Calculated properties

r²SCAN+rVV10 predicts that the reaction Ge2H6(g) + H* → GeH3* + GeH4(g) (exchange with a surface group; the two bonds swap partners) at a surface Si atom on Si(001)-(2×1):H at an in-plane strain of −3.0% (surface cell area 2.22 nm²) has a length of the new Ge-Si bond in the product of 2.38 Å.